{"formula": "C40 titanium disilicide", "case": "external pressure of 3 GPa", "xc": "r2SCAN meta-GGA", "computed band gap [eV]": 0.0, "lab value": "TiSi2 (ε) at ambient pressure: band gap 0 eV (metallic, no gap)"}